PET-OMAD-S (machine-learned potential) predicts that ordered Mg₀.₅Hg₀.₅Se (space group Pmn2₁) has a cell volume per atom of 25.1 Å3/atom.
vdW-DF2 gives ordered Ga₀.₅Al₁.₅NP (space group P3m1) ((0001) in-plane biaxial strain of +4.5%) (remark: without LO-TO splitting) a highest-frequency Γ mode without LO–TO splitting of 643 1/cm.